r2SCAN+rVV10 gives a (0001) slab of 1T-stannic sulfide an E_surf of 0.1 J m⁻². r²SCAN gives the (230) surface of Sc2BiTe (Pbcm) an E_surf of 0.8 J m⁻². r2SCAN+rVV10 gives a (100) slab of FeMnTiK3As4 (Aem2, no. 39) an E_surf of 0.6 J m⁻². r²SCAN predicts that a (10-1) slab of Ga7Ni12GeAs4 (P1, no. 1) (treated as non-magnetic) has an E_surf of 1.4 J m⁻². r²SCAN predicts that the (10-10) surface of U2ZnGa3 (P63/mmc) has an E_surf of 1.4 J m⁻². r²SCAN predicts that a (10-10) slab of IrBi6O12 (R-3, no. 148) has an E_surf of 0.4 J m⁻². r2SCAN+rVV10 predicts that a (102) slab of PBrCl4 (P4/nmm, no. 129) has an E_surf of 0.2 J m⁻². r²SCAN predicts that a (111) slab of Fe2Mo3C (P4_132, no. 213) has an E_surf of 2.7 J m⁻². r²SCAN predicts that a (10-10) slab of Fe9Si (R-3m, no. 166) has an E_surf of 2.6 J m⁻². r²SCAN gives the (103) surface of CuAlBPN4 (I-4) an E_surf of 1.9 J m⁻². r²SCAN predicts that a (01-11) slab of AlPt3O2 (P-3m1, no. 164) has an E_surf of 1.7 J m⁻². r2SCAN+U gives a (10-17) slab of OsFeMn2O6 (R3, no. 146) an E_surf of 1.1 J m⁻². r²SCAN gives a (010) slab of Mn3BiO6 (P-1, no. 2) an E_surf of 0.7 J m⁻². r²SCAN predicts that a (10-11) slab of Cu4SrAs2 (R-3m, no. 166) has an E_surf of 0.8 J m⁻². r²SCAN predicts that a (10-13) slab of C14 Fe2W has an E_surf of 2.9 J m⁻². r2SCAN+rVV10 gives a (101) slab of NO2 (nitrogen(IV) oxide) (P2_1/m, no. 11) an E_surf of 0.1 J m⁻². r²SCAN gives the (111) surface of Zr2(CN2)N2 (P21/c) an E_surf of 0.8 J m⁻². r²SCAN gives a (105) slab of MnCuRbSe2 (I-4m2, no. 119) an E_surf of 0.4 J m⁻². r2SCAN+D4 predicts that the (10-11) surface of Ir2Si3Te3 (R-3) (remark: may be polar) has an E_surf of 1.1 J m⁻². r²SCAN gives a (017) slab of PtZr4Si4 (Amm2, no. 38) an E_surf of 2.1 J m⁻². r²SCAN gives a (001) slab of V7LiAs8 (C2/m, no. 12) an E_surf of 1.2 J m⁻². r²SCAN predicts that a (221) slab of CoCeB4 (Cmmm, no. 65) has an E_surf of 2.0 J m⁻². r²SCAN gives a (103) slab of ThAgNTe (P4/nmm, no. 129) (remark: may be polar) an E_surf of 0.8 J m⁻². r²SCAN predicts that a (111) slab of FeMn4Cr5H10 (P4/m, no. 83) has an E_surf of 1.5 J m⁻².